Q: What does r2SCAN give for Ba4NpHf3O12 (Im-3m)?
A: The CBM effective mass is 23.00 m₀.